First-principles data

| Crystal | System | Method | Remark | Franck–Condon relaxation energy in charge state 0 after a vertical transition from charge state -1 [eV] | S (q = 0, from the q = -1 geometry) | Effective mode energy in charge state 0, one-dimensional 0/-1 configuration coordinate [meV] | Franck–Condon relaxation energy in charge state -1 after a vertical transition from charge state 0 [eV] | S (q = -1, from the q = 0 geometry) | Effective mode energy in charge state -1, one-dimensional 0/-1 configuration coordinate [meV] |
|---|---|---|---|---|---|---|---|---|---|
| AlN | C atom occupying a N lattice site adjacent to an Al-site vacancy, M_tot = 0 μ_B at q = 0, M_tot = 1 μ_B at q = -1, metastable state at q = 0 | r2SCAN meta-GGA | one charge is never the lowest (negative U); the same atoms are lower as another defect; a lower electronic state was found; such values missed their lab check | 0.36 | 4.8 | 53 | 0.36 | 4.6 | 56 |